{"formula": "an interstitial O2 molecule in amorphous InGaZnO4 (cooled at 270 K/ps)", "case": "at a site beside a void where it rests at charge 0 as a triplet O2 molecule, with O bonded to no metal, and O bonded to no metal", "xc": "HSE06 (relaxed in HSE06)", "remark": "a learned potential made the glass; not checked against measurements, and a related check on crystals missed; one site in one model", "(0/-2) transition level below the conduction band [eV]": 0.27, "(0/-1) acceptor level below the conduction band [eV]": 0.28, "(-1/-2) double acceptor level below the conduction band [eV]": 0.26}